r²SCAN+SOC run on Sr₄AuZn₃ (space group No. 25), neutral Zn vacancy (site 3 of 3), 32-atom supercell, referenced to the pure elements (remark: doubtful: it includes the strain energy of another functional's geometry) finished: ΔE_f = 0.7 eV
HSE06+D3 run on Hf₂ZrS₂Se₄ (space group No. 12) finished: length of lattice vector a = 14.12 Å, lattice parameter b = 3.709 Å, c-axis lattice parameter = 8.931 Å, ρ_calc = 6.151 g/cm3, average nearest-neighbor distance = 2.606 Å, lattice angle β of the conventional cell = 107.0 deg
HSE06+D3(BJ) run on Ti₃Te₂ (space group No. 139), nanosheet, 3 monolayers (remark: doubtful) finished: WF = 4.2 eV
r²SCAN+SOC run on Ta2Nb2MoP5 (space group P-6m2), Hf substituting for Ta, 1 in 6 finished: energy of substitution = -0.5 eV